{"formula": "YTa₂Ga₄", "sg": "I4/mmm", "xc": "DFT-r2SCAN", "modulus of elasticity in shear [GPa]": 79, "Young's modulus [GPa]": 199}